Bi2Te3O10 (C2/c), -2.25% biaxial strain in the (001) plane
functional: MACE-MPA-0 (machine-learned potential)
remark: doubtful: it relaxed to a cell whose proportions differ from the given one's by over 8%
E_strained − E_unstrained: 3.179 meV/atom
mean biaxial stress (tension positive): -1.357 GPa

orthorhombic MoO3, +2.4% equibiaxial strain in (010), other strain components zero
functional: rev-vdW-DF2
E_strained − E_unstrained: 3.644 meV/atom
mean biaxial stress (tension positive): 2.132 GPa

Co3NiSi8 (Cmmm, No. 65), -2.4% equibiaxial strain in (001)
functional: PET-OMAD-S (machine-learned potential)
E_strained − E_unstrained: 15.33 meV/atom
mean biaxial stress (tension positive): -8.466 GPa

ordered Ta0.5Nb0.5Pd2 (Cmmm, No. 65), -1% equibiaxial strain in (001)
functional: MACE-MPA-0 (machine-learned potential)
E_strained − E_unstrained: 4.689 meV/atom
mean biaxial stress (tension positive): -4.713 GPa

Pt2AgAuGa4 (Pm), +2% biaxial strain in the (010) plane, other dimensions held
functional: r²SCAN
remark: doubtful
E_strained − E_unstrained: 11.19 meV/atom

CuCo6Ta (P4/mmm, No. 123), +3% [001] uniaxial strain
functional: MACE-MPA-0 (machine-learned potential)
E_strained − E_unstrained: 4.683 meV/atom
uniaxial normal stress (compression negative): 4.869 GPa

Al4Ag5 (P-1, No. 2), -0.75% [001] uniaxial strain
functional: EAM (force field)
E_strained − E_unstrained: 0.286 meV/atom
uniaxial normal stress (compression negative): -0.738 GPa

Ge6Si5C3 (Cm, No. 8), -1% [001] uniaxial strain
functional: SevenNet-0 (machine-learned potential)
remark: doubtful: it relaxed to a cell whose proportions differ from the given one's by over 8%
E_strained − E_unstrained: 0.399 meV/atom
uniaxial normal stress (compression negative): -0.774 GPa

low-temperature monoclinic BiBaO3 (P2_1/c, No. 14), +3% equibiaxial strain in (001), other strain components zero
functional: PBEsol
E_strained − E_unstrained: 22.62 meV/atom
mean biaxial stress (tension positive): 7.189 GPa

HfSrBaS4 (Cmmm, No. 65), -0.5% equibiaxial strain in (001)
functional: r²SCAN+SOC
E_strained − E_unstrained: 0.468 meV/atom
mean biaxial stress (tension positive): -0.565 GPa

CrZr2Hf3N6 (P2/m, No. 10), -1% [100] uniaxial strain
functional: PET-OMat-S (machine-learned potential)
E_strained − E_unstrained: 1.017 meV/atom
uniaxial normal stress (compression negative): -2.844 GPa

Al3CoPtRu (P4mm, No. 99), -1.5% equibiaxial strain in (001)
functional: PET-OMat-S (machine-learned potential)
E_strained − E_unstrained: 5.775 meV/atom
mean biaxial stress (tension positive): -4.665 GPa